DFT results

formula, system, method, remark, shortest bond length In-O [Å], longest bond length In-O [Å], bond length In-F (to the adsorbate) [Å]
bare amorphous InGaZnO₄ substrate, "surface In atom (bonded to 4 O, and to F of the adsorbate; 1.2 Å below the adsorbate-free surface's top heavy atom) beside intact adsorbed SiF4, coverage 0.86 per nm²", r2SCAN+rVV10, "one small patch, and a learned potential made the glass", 1.97, 2.30, 2.30